Calculated properties

| Crystal | Space group | Theory | V/N [Å³ per atom] |
|---|---|---|---|
| ordered SnS0.75Se0.25 | C2/m, #12 | AM05 | 24.4 |
| In2 N4 Sn1 Zn1 | I-4, #82 | MS0 | 14.7 |